DFT results

Formula; Symmetry; Case; Functional; Remark; Result
yttrium hafnium zirconium nitride (Y4HfZrN6); C2/m, #12; biaxial ε∥ = -2.4%, (001) plane; TM; -; density of states within about 0.4 eV of the Fermi level 0.187 states/eV per atom
barium magnesium zinc germanide (Ba4MgZn3Ge4); I-42m, #121; -; PBEsol+SOC; -; density of states within about 0.4 eV of the Fermi level 0.220 states/eV per atom
hafnium vanadium selenide (HfV4Se10); P-3m1, #164; -; DFT-r2SCAN; -; "density of states within about 0.4 eV of the Fermi level 0.541 states/eV per atom; spin polarisation near the Fermi level 78.05 %; largest spin moment on one atom 1.379 μB"
intermetallic FeIn2; Fmmm, #69; cell parameters taken from FeSn2; DFT-r2SCAN; -; "density of states within about 0.4 eV of the Fermi level 0.486 states/eV per atom; highest zone-centre vibration of the computed cell 221.0 cm⁻¹; largest spin moment on one atom 2.635 μB"
CaY2Zn2Au; I4mm; -; DFT-HSE06; -; density of states within about 0.4 eV of the Fermi level 0.546 states/eV per atom
intermetallic Mn4Ru2Al3Ga3; I4/mmm, #139; -; LDA (VWN); -; "density of states within about 0.4 eV of the Fermi level 0.847 states/eV per atom; spin polarisation near the Fermi level -50.96 %; largest spin moment on one atom 2.274 μB"
intermetallic NiPtAl4; P4/mmm, #123; -; BEEF-vdW; -; "density of states within about 0.4 eV of the Fermi level 0.419 states/eV per atom; energy of mixing from PtAl2 and NiAl2 in the Fm-3m structure 4.246 meV/atom"
nickel cobalt sulfide (NiCoS2); P-4m2, #115; under uniaxial strain of +1% in the [100] direction; optB88-vdW; -; "density of states within about 0.4 eV of the Fermi level 1.037 states/eV per atom; largest spin moment on one atom 1.253 μB"
Hf3ZrTi2Au3Cu3; Cmm2; -; MGGAC; -; density of states within about 0.4 eV of the Fermi level 0.499 states/eV per atom
tantalum molybdenum tungsten boride (Ta3Mo2WB6); C2, #5; -; DFT-HSE06; -; density of states within about 0.4 eV of the Fermi level 0.285 states/eV per atom
intermetallic TiMnAlGa; I4/mmm, #139; -; DFT-HSE06; doubtful: the cells may be in different spin or electronic states, so their differences needn't come from the stated change; "density of states within about 0.4 eV of the Fermi level 0.388 states/eV per atom; spin polarisation near the Fermi level -16.26 %; energy of mixing from TiMnAl2 and TiMnGa2 in the P4/mmm structure -3.741 meV/atom"
intermetallic Ta2CrCo3; R-3m, #166; -; vdW-DF2; -; density of states within about 0.4 eV of the Fermi level 1.444 states/eV per atom
intermetallic SrTiPt2; Cmmm, #65; -; DFT-PBEsol; -; "density of states within about 0.4 eV of the Fermi level 0.669 states/eV per atom; highest zone-centre vibration of the computed cell 259.1 cm⁻¹"
intermetallic LaAu2ZnSn; F222, #22; -; DFT-PBEsol; -; "density of states within about 0.4 eV of the Fermi level 0.506 states/eV per atom; highest zone-centre vibration of the computed cell 184.8 cm⁻¹"
yttrium hafnium antimonide (YHfSb); I4/mmm, #139; -; DFT-HSE06; -; density of states within about 0.4 eV of the Fermi level 0.743 states/eV per atom
Zr3Al3Si2C4; P-3m1; on the lattice of Ti3Al3Si2C4; mBEEF; -; density of states within about 0.4 eV of the Fermi level 0.238 states/eV per atom